Compound  Case  Functional  EA [eV]
Ga2O3  film with its surfaces parallel to the (100) planes, around 12 angstroms thick, outermost gallium swapped out for indium  HSE06 hybrid DFT  4.2